First-principles data

BiSbSe₃ (space group Pnma) was studied in AMSET (on HSE06's bands), where its electron mobility in the photodiode equals 47.5 cm²/(V s) and its hole mobility in the photodiode equals 7.9 cm²/(V s).
Within AMSET (on r2SCAN's bands), brownmillerite Ca₂Al₂O₅ (wavelength: 193, thickness: 2000, diameter: 80, bias: 5, gap: G0W0, bands: semilocal) is found to have an electron mobility in the photodiode of 69.5 cm²/(V s) and a hole mobility in the photodiode of 14.7 cm²/(V s).
Within AMSET (on r2SCAN's bands), LaAuO3 (space group Pbcm) is found to have an electron mobility in the photodiode of 3.3 cm²/(V s) and a hole mobility in the photodiode of 3.3 cm²/(V s).
CdSnO₃ (space group Pnma) was studied in AMSET (on r2SCAN's bands), where its electron mobility in the photodiode equals 139.9 cm²/(V s) and its hole mobility in the photodiode equals 2.7 cm²/(V s).